DFT results

compound  case  functional  remark  result
conversion of adsorbed MoO₂Cl₂ and adsorbed boron into adsorbed MoO₂Cl and adsorbed BCl on Mo(110)  -  harmonic transition-state theory on optB88-vdW//rev-vdW-DF2  the same calculation in rev-vdW-DF2 missed its lab check on barriers  log10 of the forward rate constant in s⁻¹ (200 °C, per site at unit coverages) 2.9; log10 of the forward rate constant in s⁻¹ (300 °C, per site at unit coverages) 4.7; log10 of the forward rate constant in s⁻¹ (400 °C, per site at unit coverages) 5.9; log10 of the backward rate constant in s⁻¹ (300 °C, per site at unit coverages) 6.2
a regular Si-Si bond with added 2 F near the interface of SiO2 on Si(001) (model 2)  1.9 Å into the Si from interface 1  TASK  one site in one model; a metastable level in HSE06; the defect moves or rebonds away from this site; the same calculation in HSE06 missed its lab check  transition level above valence band of Si (+2/+1) 0.85 eV